H2S adsorbed on β-Si3N4(10-10) with 4.5 NH2 and 4.5 NH per nm², coverage 0.76 per nm², intact | r²SCAN+rVV10 (remark: not checked against measurements) | binding energy to the surface (negative if bound) -0.44 eV
adsorbed CH₃CH(CH₃)CH₂CH(CH₃)CH₃ on Ru(0001) | rev-vdW-DF2 (remark: this method missed its lab check) | ΔE_ads (negative for stable adsorption) -0.76 eV | formation energy with CH₄(g) and H₂(g) as reference states 2.98 eV
AsH₃ on Si(100)(2×1) with a single NH₂ and a single H on each dimer, the NH₂ groups aligned on one side of the row, coverage 0.85 per nm², intact | HSE06-D3//r²SCAN+rVV10 (remark: not checked against measurements) | binding energy to the surface (negative if bound) -0.28 eV
SiH₂Cl₂ on AlN(0001) with 75% of top Al sites capped by NH₂ and 25% by NH₃, coverage 1.00 per nm², intact | HSE06-D3//r²SCAN+rVV10 (remark: not checked against measurements; the slab has an unscreened polarization field) | binding energy to the surface (negative if bound) -0.42 eV
HNEtMe adsorbed on hydroxylated monoclinic HfO2(-111), with 2.3 terminal OH and 2.3 bridging OH per nm², coverage 0.76 per nm², intact | rev-vdW-DF2//r²SCAN+rVV10 (remark: not checked against measurements) | binding energy to the surface (negative if bound) -1.33 eV
Si₂H₆ on the (110) surface of molybdenum precovered with 8.9 chlorine atoms per nm², 1.12 nm² cell | rev-vdW-DF2 (remark: this method missed its lab check on clean surfaces; an adsorbed state may be short-lived) | ΔE_ads (negative for stable adsorption) -0.30 eV
tetramethylethylenediamine adsorbed on hydroxylated α-Al2O3(0001), with 15.3 bridging OH per nm², coverage 0.73 per nm², intact | rev-vdW-DF2//r²SCAN+rVV10 (remark: not checked against measurements) | binding energy to the surface (negative if bound) -1.09 eV
AlH(CH3)Br adsorbed on Al-terminated γ-TiAl(110) | rev-vdW-DF2 (remark: this method missed its lab check; some starts fell apart, so it may be short-lived) | ΔE_ads (negative for stable adsorption) -1.83 eV | ΔE_form (ref. Al(s), HBr(g), CH₄(g), H₂(g)) -1.85 eV
EtCOOH adsorbed on α-cristobalite SiO2(101) with 4.9 single silanols per nm², coverage 0.61 per nm², intact | r²SCAN+rVV10 (remark: this method missed its lab check) | binding energy to the surface (negative if bound) -0.99 eV
Hacac adsorbed on Si-terminated PtSi(011) (axes b < a < c), Hacac: acetylacetone (enol) | rev-vdW-DF2 (remark: this method missed its lab check) | ΔE_ads (negative for stable adsorption) -1.97 eV | E_f [CH₄(g)/H₂O(g)/H₂(g) reference] 3.33 eV
HfCl4 adsorbed on a free monolayer of WSe2, coverage 0.66 per nm², intact | ωB97M-V//r²SCAN+rVV10 (remark: not checked against measurements) | binding energy to the surface (negative if bound) -0.56 eV
adsorbed CH₂CHOH on Rh(111) | r²SCAN+rVV10//rev-vdW-DF2 (remark: the same calculation in rev-vdW-DF2 missed its lab check; the slab's lower magnetic state isn't used) | ΔE_ads (negative for stable adsorption) -1.61 eV | E_f [CH₄(g)/H₂O(g)/H₂(g) reference] 1.67 eV
C2H4 adsorbed on Si-terminated Mo5Si3(110) | r²SCAN+rVV10//rev-vdW-DF2 (remark: the same calculation in rev-vdW-DF2 missed its lab check) | ΔE_ads (negative for stable adsorption) -1.62 eV | formation energy with CH₄(g) and H₂(g) as reference states 1.00 eV
O₃/H/Si₀.₅Ge₀.₅(100)-(2×1) with 1 ML H, i.e. one H per surface dimer atom, coverage 0.82 per nm², intact | r²SCAN+rVV10 (remark: not checked against measurements; one random arrangement of the alloy; at best metastable, as a reacted form is lower in r2SCAN+rVV10; a bond of the surface opens) | binding energy to the surface (negative if bound) -3.12 eV
TiCl₄/GaAs(110), clean surface, coverage 0.74 per nm², intact | RPBE-D3//r²SCAN+rVV10 (remark: the same calculation in r2SCAN+rVV10 missed its lab check) | binding energy to the surface (negative if bound) -0.72 eV
Al(CH2CHCH2)I2 adsorbed on Al/Ir-terminated IrAl(110) | r²SCAN+rVV10//rev-vdW-DF2 (remark: the same calculation in rev-vdW-DF2 missed its lab check) | ΔE_ads (negative for stable adsorption) -4.19 eV | ΔE_form (ref. Al(s), CH₄(g), HI(g), H₂(g)) -2.44 eV